Calculated properties

formula; space group; method; result; expt.
Sb2S3; R-3m; r2SCAN+rVV10; "crystal density 4.63 g/cm^3; crystal binding energy relative to isolated atoms 3.21 eV/atom"; "Sb2S3 (Pnma): cohesive energy 3.12 eV per atom (heats of formation); Sb2S3 (black, Pnma): density 4.64 g/cm³ (298 K)"
AgIn2AlSb2Te2(001) surface; P-4m2; r2SCAN+rVV10; VBM depth below vacuum 5.35 eV; -
Ba12MoZnSn3P11; P1; r2SCAN+rVV10; "shear modulus 21 GPa; elastic modulus 54 GPa"; -
Sc2PtIn; Fm-3m; r²SCAN; "shear modulus 31 GPa; elastic modulus 85 GPa"; -
Mg32TeSe25S6; P-6m2; r²SCAN; "shear modulus 38 GPa; elastic modulus 96 GPa"; -
Li2MgO2; P-3m1; r2SCAN+rVV10; E_f -2.38 eV/atom; -
Na6Ta4O13; P21; r²SCAN; CBM effective mass 0.51 m_0; -
Y12O12(CN2)4TeSe; P-3m1; a fit to the RPA's screening (on r2SCAN's bands); inverse screening radius 1.34 Å⁻¹; -